formula	space group	case	method	DOS near E_F (about ±0.4 eV) [states/eV per atom]
intermetallic WAl5	P6_322, hexagonal	Ru on the W site (RuW), 1/6 substitution	OFR2	0.227
cobalt zirconium silicide Co2ZrSi2	I4/mmm, tetragonal	Ga on the Zr site (GaZr), 1/5 substitution	r2SCAN+rVV10	0.488
zirconium copper telluride Zr6CuTe2	P31m, trigonal	S on the Te site (STe), 1/12 substitution	DFT-PBEsol	0.709
intermetallic TaIr	Pmma, orthorhombic	vanadium on the Ir site (site 1 of 2), 1/12 substitution	DFT-r2SCAN	0.754